Sr2NiO3 (P42/mmc) / r2SCAN meta-GGA / volume 14.2 Å³ per atom
CuAl2PN4 (Pmc21) / r2SCAN meta-GGA / volume 10.0 Å³ per atom
Na3CuAl4O8 (P1) / HSE06 hybrid DFT / calculated band gap 2.93 eV
Si2S3Cl2 (C2/m) / HSE06 hybrid DFT / calculated least direct gap 4.94 eV